First-principles data

OFR2 predicts that Ag2 Ni2 Sb1 Sn1 in P4mm, No. 99 (in the unit cell of Ag2Au2SnSb) has a theoretical energy band gap of 0.0 eV.